Calculations on Na2CuCl3 in No. 139 with MACE-MPA-0 (machine-learned potential) yield a volume of 21 Å³ per atom.
With r²SCAN+rVV10, we obtain for the (101) face of Zr5Ru4Ni in No. 123 (9.5 Å thick film) a work function of 3.7 eV.
With LDA (VWN), we obtain for Ni3Al3Ga in No. 166 a density of states within about 0.4 eV of the Fermi level of 0.438 states/eV per atom.
Calculations on the (11-20) face of In2Ga2N3As in No. 156 (8.9 Å thick film) with HSE yield a theoretical smallest direct gap of 0.534 eV.